DFT results

Within r²SCAN, the (321) surface of A15 Mo3Pt (Pm-3n) is found to have a WF of 4.27 eV. Nb21S8(310) (I4/m, no. 87) was studied in r²SCAN, where its WF equals 3.54 eV. Ti2P(10-10) (P-62m, no. 189) was studied in r²SCAN, where its WF equals 3.99 eV. Within RPBE, Rh3Te4(20-1) (C2/m, no. 12) is found to have a WF of 4.48 eV. Pr2Pd2Ag(100) (P4/mbm, no. 127) was studied in r²SCAN, where its WF equals 3.63 eV. Within r²SCAN, MnGa2(100) (P4/mmm, no. 123) is found to have a WF of 4.20 eV. Within r2SCAN+rVV10, the (110) surface of Li2AuGe (F-43m) is found to have a WF of 4.09 eV. NdPt2AlSi(201) (P4/nmm, no. 129) was studied in r²SCAN, where its WF equals 3.64 eV. The (310) surface of CsPt4Ge4 (I4/m) was studied in r²SCAN, where its WF equals 3.63 eV. Ni3B(201) (Pnma, no. 62) (no spin) was studied in PBEsol, where its WF equals 5.14 eV. Within r²SCAN, Ca5Ac2(105) (I4/mmm, no. 139) is found to have a WF of 2.86 eV. Within r²SCAN, NiRh3(111) (Pm-3m, no. 221) (no spin) is found to have a WF of 5.16 eV. Within r2SCAN+rVV10, Hf4ON(21-1) (P2_1/c, no. 14) is found to have a WF of 3.33 eV. HfZr4O(100) (C2/c, no. 15) was studied in r2SCAN+rVV10, where its WF equals 3.64 eV. Ti3Mn2Rh(10-13) (P-3m1, no. 164) was studied in r²SCAN, where its WF equals 4.10 eV. The (201) surface of CaRhBi (Pnma) was studied in PBEsol, where its WF equals 3.39 eV.